{"compound": "Pd3Si4", "space_group": "C2/m", "method": "r²SCAN", "mean radius of the first coordination shell around the silicon site [angstrom]": 2.554}
{"compound": "PbSi4O9", "space_group": "C2", "method": "r²SCAN", "mean radius of the first coordination shell around the silicon site [angstrom]": 1.684}
{"compound": "Si2H2Cl4", "space_group": "P2_1/c", "method": "HSE06+D3", "mean radius of the first coordination shell around the silicon site [angstrom]": 1.474}
{"compound": "CsSiH", "space_group": "P2_1/m", "method": "GGA-PBEsol", "mean radius of the first coordination shell around the silicon site [angstrom]": 1.556}